Calculated properties

Sr3Ca3As4P2 in P-62m by HSE -> computed band gap 0.39 eV